First-principles data

Crystal	Space group	Case	Functional	Result
Co2AlBi	P21	+1% uniaxial strain along [010]	DFT-PBE	strain energy 0.568 meV atom⁻¹; σ (uniaxial, tension positive) 1.233 GPa
Ga3PAs2	P3m1	+0.75% shear strain between [0001] and [1-100]	CHGNet 0.3.0 (machine-learned potential)	strain energy 0.005 meV atom⁻¹; τ_shear 0.028 GPa